Computed values

r²SCAN+rVV10 run on Sr₄GeTe₂ (Cc, No. 9), (221̄) surface plane (remark: may be polar) finished: surface energy γ = 0.69 J m-2
r2SCAN run on Hf5As4 (Cmce), (100) surface finished: surface energy γ = 1.05 J m-2
r2SCAN run on Zr2MnGe2 (P4/mbm), (201) surface finished: surface energy γ = 1.54 J m-2
r²SCAN+rVV10 run on Cs₂MgCl₄ (Pnma, No. 62), (013) surface plane finished: surface energy γ = 0.22 J m-2
r2SCAN run on Nb₅WOs₂ (P3₁21, No. 152), (101̄4) surface plane finished: surface energy γ = 3.07 J m-2
r²SCAN+U+rVV10 run on LiCuO2 (C2/m), (100) surface finished: surface energy γ = 0.31 J m-2
r2SCAN run on Ti₁₆Ru₁₅Cu (Fm3̄m, No. 225), (110) surface plane finished: surface energy γ = 2.68 J m-2
r2SCAN run on Pd₃Al₄Ge (R3m, No. 160), (101̄4) surface plane finished: surface energy γ = 1.24 J m-2
r2SCAN run on Ru₂NbGe (I4/mmm, No. 139), (102) surface plane finished: surface energy γ = 1.94 J m-2
r2SCAN run on Ni₄Rh (I4/m, No. 87), (231) surface plane finished: surface energy γ = 2.34 J m-2
PBEsol run on CuBe₄AlO₆ (P6₃/mmc, No. 194), (112̄1) surface plane (remark: may be polar) finished: surface energy γ = 1.68 J m-2
r2SCAN run on MgAl₂Ta₂WN₆ (Cmcm, No. 63), (310) surface plane finished: surface energy γ = 2.52 J m-2
r²SCAN+rVV10 run on Ag2GeTeS2 (Imm2), (121) surface finished: surface energy γ = 0.45 J m-2
r2SCAN run on ScZrIr₂ (P4/mmm, No. 123), (111) surface plane finished: surface energy γ = 1.53 J m-2
r2SCAN run on Ba₄La₂Cu₄Ta₂O₁₇ (P4/mmm, No. 123), (112) surface plane (remark: perhaps lowered by a distortion) finished: surface energy γ = 1.09 J m-2
r2SCAN run on Hf₂GeSeS₄ (P3m1, No. 156), (101̄6) surface plane (remark: may be polar) finished: surface energy γ = 0.47 J m-2